Compound, Space group, measured, Theory, Density [g/cm3], Cohesive energy E_c [eV per atom]
InVO4, "Cmcm, No. 63", InVO4 (phase not stated): density 4.61 g/cm³ (crystalline phase), r2SCAN meta-GGA, 4.69, 5.35